1. LaMg2O6Ta (space group R-3, No. 148), at 10 GPa: PET-MAD-S 1.6 (machine-learned potential) average volume per atom 12.1 Å³ per atom